Calculated properties

At the r2SCAN level, Al4CON2 (#121) shows a heat of formation of -1.50 eV/atom.
According to r2SCAN, Sr2BN2Cl (#62) has a heat of formation of -1.71 eV/atom.
At the r2SCAN level, ZnAl4O7 (C2/c) shows a heat of formation of -2.98 eV/atom.
At the r²SCAN+U+rVV10 level, Cs2CrCl4 (I4/mmm) shows a heat of formation of -1.94 eV/atom.
According to r²SCAN+U, Mg2MoO4 (#91) has a heat of formation of -2.59 eV/atom.
At the r2SCAN level, CeMg2Si2-type BaPd2As2 shows a heat of formation of -0.85 eV/atom.
According to r2SCAN, LaYO2(O2) (#8) has a heat of formation of -3.16 eV/atom.
At the r²SCAN+rVV10 level, Ga2SeS2 (I41md) shows a heat of formation of -0.77 eV/atom.
At the r²SCAN+rVV10 level, MnPt3O8 (#166) shows a heat of formation of -0.92 eV/atom.
According to r²SCAN+U, V(BF4)F (#15) has a heat of formation of -3.02 eV/atom.
At the r²SCAN+U level, SnV3O8 (Cm) shows a heat of formation of -2.27 eV/atom.
At the r2SCAN level, LaNb3O9 (#11) shows a heat of formation of -3.14 eV/atom.